First-principles data

r²SCAN run on orthorhombic WSi3O8 in Immm, No. 71 finished: mean distance from W to its 6 nearest neighbours = 1.973 Å
r²SCAN run on monoclinic BaW2O6 in C2/m, No. 12 finished: mean distance from W to its 6 nearest neighbours = 1.995 Å